Relaxed structures from a DFT study of Re on In's site in In2O3 (Ia-3); on the In site with 6 O at 2.13 to 2.23 Å

They can include metastable forms, forms that only their symmetry keeps from distorting, and reference structures, such as a clean host or a free molecule. Many lattices were held, and may come from another functional. Learned potentials proposed many of the starting structures, and made any amorphous part.

A supercell with the defect (63 In, 96 O and 1 Re atoms, charge +4), relaxed in r2SCAN:
160
Lattice="0 -10.157 -10.157 0 -10.157 10.157 -10.157 0 10.157" pbc="T T T"
In -2.201 -10.151 -7.601
In -0.003 -7.617 -7.264
O -0.969 -11.574 -6.416
O -1.445 -8.821 -6.036
In -2.524 -12.372 -5.084
O -1.423 -13.901 -4.094
O -3.754 -8.799 -4.098
O -4.135 -11.565 -3.745
O -1.363 -11.134 -3.651
O -0.961 -6.484 -3.746
In -2.191 -15.239 -2.546
In -2.889 -10.157 -2.539
In -2.191 -5.076 -2.533
In -0.061 -17.741 -2.233
In -4.992 -12.784 -2.249
O -6.571 -10.995 -1.606
O -3.719 -14.29 -1.409
O -1.363 -9.179 -1.427
O -0.96 -13.83 -1.332
O -4.135 -8.75 -1.333
O -0.955 -3.627 -1.3
O -1.426 -16.586 -0.978
O -3.754 -11.514 -0.981
O -1.422 -6.413 -0.984
In -0.009 -15.251 0.014
In -5.078 -15.232 0.015
In -2.54 -13.042 0.008
In -2.524 -7.942 0.006
In -0.013 -5.102 0.012
In -2.563 -2.89 0.008
In -0.086 -0.062 0.032
In -7.638 -12.405 0.07
In -5.027 -10.133 0.059
O -6.543 -8.823 0.917
O -3.654 -16.567 0.982
O -1.446 -11.493 0.957
O -3.654 -6.415 0.963
O -1.448 -1.365 0.99
O -0.95 -18.896 1.323
O -4.125 -13.795 1.332
O -6.069 -11.559 1.273
O -0.969 -8.739 1.338
O -4.105 -3.65 1.341
O -1.341 -14.266 1.432
O -8.833 -11.119 1.356
O -3.739 -9.161 1.442
O -6.397 -6.031 1.443
O -1.345 -4.121 1.424
In -0.003 -12.696 2.186
In -5.073 -7.6 2.208
In -0.034 -2.569 2.225
In -2.885 -15.235 2.539
In -2.201 -10.163 2.523
In -7.297 -10.142 2.539
In -2.882 -5.078 2.539
In -5.084 -12.696 2.872
In -0.034 -7.587 2.854
In -5.073 -2.557 2.871
O -1.341 -16.205 3.646
O -3.736 -11.132 3.635
O -8.831 -9.187 3.645
O -6.397 -4.126 3.635
O -3.739 -0.996 3.637
O -4.125 -16.676 3.746
O -6.421 -14.273 3.657
O -9.179 -13.808 3.742
O -6.057 -8.734 3.713
O -4.105 -6.506 3.737
O -1.345 -6.036 3.655
O -0.95 -11.574 3.756
O -3.653 -13.904 4.096
O -6.503 -11.501 4.069
O -1.448 -8.792 4.088
O -8.734 -6.397 4.11
O -3.653 -3.742 4.115
In -0.086 -10.095 5.047
In -7.552 -2.946 5.044
In -5.027 -0.024 5.019
In -2.54 -17.429 5.071
In -5.078 -15.239 5.063
In -0.009 -15.22 5.065
In -7.613 -13.038 5.083
In -2.547 -12.37 5.056
In -10.156 -10.161 5.092
In -5.071 -10.154 5.066
In -7.618 -7.957 5.079
In -2.563 -7.266 5.071
In -5.065 -5.109 5.07
In -0.013 -5.054 5.066
O -6.489 -16.692 6.087
O -1.427 -13.885 6.057
O -8.731 -11.512 6.055
O -3.631 -8.83 6.056
O -6.515 -6.413 6.055
O -6.046 -13.851 6.416
O -4.069 -11.589 6.408
O -9.181 -8.739 6.413
O -0.955 -6.53 6.379
O -6.029 -3.684 6.411
O -3.719 -16.18 6.488
O -8.819 -14.3 6.521
O -1.245 -11.119 6.509
O -6.401 -9.188 6.495
O -3.732 -6.056 6.513
O -8.801 -3.957 6.5
O -6.571 -19.477 6.685
In -4.992 -17.687 7.328
In -10.15 -12.697 7.29
In -0.062 -12.73 7.311
In -5.076 -7.619 7.29
In -7.282 -15.243 7.624
In -7.945 -10.157 7.618
In -2.873 -10.157 7.618
In -7.283 -5.071 7.612
In -5.076 -12.695 7.946
In -10.15 -7.617 7.945
O -8.801 -16.357 8.735
O -3.732 -14.258 8.723
O -6.401 -11.126 8.741
O -1.245 -9.195 8.726
O -8.819 -6.014 8.714
O -9.113 -1.311 8.705
O -6.029 -16.63 8.825
O -9.181 -11.575 8.822
O -4.068 -8.725 8.827
O -6.046 -6.463 8.821
O -8.463 -19.186 8.948
O -6.488 -3.622 9.149
O -6.515 -13.9 9.181
O -3.63 -11.484 9.179
O -8.73 -8.802 9.181
In -10.156 -10.153 10.143
In -7.552 -17.368 10.192
In -5.065 -15.205 10.166
In -7.618 -12.357 10.157
In -5.071 -10.16 10.169
In -2.547 -7.944 10.18
In -7.613 -7.276 10.152
O -8.735 -13.917 11.125
O -8.756 -3.746 11.136
O -6.504 -8.813 11.167
O -9.173 -16.698 11.478
O -6.057 -11.58 11.523
O -9.18 -6.506 11.493
O -8.832 -11.127 11.59
O -3.736 -9.182 11.601
O -6.422 -6.041 11.579
In -5.084 -7.618 12.364
In -7.963 -15.235 12.696
In -7.297 -10.172 12.697
In -7.957 -5.078 12.696
O -9.172 -13.773 13.914
O -8.833 -9.195 13.879
O -6.07 -8.755 13.963
O -6.543 -11.491 14.319
O -8.755 -6.41 14.256
In -7.639 -7.909 15.166
O -8.463 -11.285 16.444
O -9.112 -8.846 16.687
Re -7.912 -10.157 17.774
